Calculated properties

compound; space group; system; functional; remark; result
CaRuCuSi₂; #119; (001)-plane biaxial strain: -1%; DFT-r2SCAN; -; strain component in the direction normal to (001) 0.998 %
C₂₈H₁₄O₆; #14; -; HSE06+D3(BJ); -; "calculated Eg (direct) 1.146 eV; reciprocal of the direction-averaged inverse hole effective mass 2.683 m₀"
Rb₄MoS₄; #215; -; DFT-r2SCAN; -; "unit-cell parameter a 6.676 Å; calculated density 3.159 g/cm^3; average nearest-neighbor distance ⟨dNN⟩ 2.783 Å; smallest first-neighbour distance of molybdenum 2.318 Å; longest Mo bond length in the first coordination shell 2.318 Å"
TaSi₃C₄; #38; under 3 GPa; DFT-r2SCAN; -; near-Fermi-level density of states (DOS, window half-width ≈ 0.2 eV) 0.234 states/eV per atom
CaMgTi₄O₁₀; #38; -; DFT-PBEsol; -; reciprocal of the direction-averaged inverse hole effective mass 2.233 m₀
TiZrVTe₆; #8; +1.6% (001) biaxial strain, out-of-plane dimension fixed; DFT-HSE06; -; magnetization M 0.20 μB per atom
Zr₂Te; #63; -; DFT-r2SCAN; doubtful: it includes the strain energy of another functional's geometry; E_f -0.57 eV atom⁻¹
Sr₂CoPO₆; #225; -; DFT-PBEsol; -; magnetization M 0.40 μB per atom
ScNbRu; #47; -; PET-OMat-S (machine-learned potential); -; "GH 66.14 GPa; Hill Young's modulus EH 172.2 GPa; Hill-averaged Poisson ratio 0.302; vL (polycrystal) 5.553 km s⁻¹; aggregate shear-wave velocity VS 2.958 km s⁻¹; Debye characteristic temperature from elastic data 379.0 K"
Cu₃BiSe₄; #12; -; DFT-HSE06; -; near-Fermi-level density of states (DOS, window half-width ≈ 0.2 eV) 0.288 states/eV per atom
CrSn₂O₆; #136; uniaxial [110] strain of -2.4%, laterally clamped; DFT-PBEsol; -; "reflectance at 589 nm 19.87 %; n(589 nm) 2.506; k (589 nm) 0.467; n(193 nm) 1.902; k (193 nm) 1.252"
AgScS₂; #156; -; DFT-PBEsol; -; total (electronic + ionic) dielectric constant 18.4
SrNiSeO₆; #149; -; DFT-HSE06; -; average volume per atom 12.2 A^3/atom
PbZn4Te5; I-4m2; -; MS0; -; electron effective mass 0.27 m₀
Zr₃B₄; #71; -; PET-OMat-S (machine-learned potential); without LO-TO splitting; highest phonon wavenumber at q = 0 (without LO–TO splitting) 677 cm⁻¹
LaY3Ge2Mo2O16; C2; +3% biaxial strain in the (010) plane; DFT-HSE06; -; calculated Eg (direct) 3.711 eV
V2Re7; P-3m1; -1.6% biaxial strain in the (0001) plane; LDA (VWN); -; near-Fermi-level density of states (DOS, window half-width ≈ 0.2 eV) 0.808 states/eV per atom
TiTa₂Al₂; #127; -; PBEsol+DMFT; -; "highest long-lived on-site d-electron moment in the paramagnetic (PM) phase 0.143 Bohr magnetons; instantaneous d-shell moment (maximum over sites) 1.597 Bohr magnetons; m*/m_band 1.066"
Ba₃AlO₄F; #140; -; DFT-PBEsol; -; electron effective mass 0.90 m₀
RhCo2Ir2Al5; P4/mmm; -; DFT-PBEsol; without LO-TO splitting; highest phonon wavenumber at q = 0 (without LO–TO splitting) 447 cm⁻¹
Be₈ZrTa₃; #69; -; DFT-PBEsol; -; average volume per atom 11.7 A^3/atom
triiron boride; #121; -3.6% (100) biaxial strain, out-of-plane dimension fixed; PBEsol+DMFT; -; "highest long-lived on-site d-electron moment in the paramagnetic (PM) phase 0.762 Bohr magnetons; instantaneous d-shell moment (maximum over sites) 1.893 Bohr magnetons; m*/m_band 1.866"
Ba₂CaSe₃; #164; -; r2SCAN0; -; calculated Eg (direct) 4.159 eV
ordered Sr₂CaSn₀.₅Ge₀.₅Te₄; #12; -; DFT-r2SCAN; doubtful; reciprocal of the direction-averaged inverse hole effective mass 1.484 m₀